Calculated properties

With transition-state theory on rev-vdW-DF2//r2SCAN+rVV10, we obtain for the reaction BuSH → SBu* + H* (by S-H scission, opening one of the surface's Si-O bonds; BuSH = butanethiol) on α-cristobalite SiO2(101) with 4.9 Q³ silanols per nm² (1.63 nm² surface unit cell, gas-phase pressure of 10 Pa) (remark: this method missed its lab check on sticking probabilities; the product can fall back, so it assumes a further step that takes 1 s; with estimated vibrations) a base-10 logarithm of the per-site net rate in s⁻¹ at 150 °C, assuming no competing reactions of -27.1, a base-10 logarithm of the per-site net rate in s⁻¹ at 250 °C, assuming no competing reactions of -24.8, a base-10 logarithm of the per-site net rate in s⁻¹ at 350 °C, assuming no competing reactions of -23.2 and a base-10 logarithm of the per-site net rate in s⁻¹ at 450 °C, assuming no competing reactions of -22.0.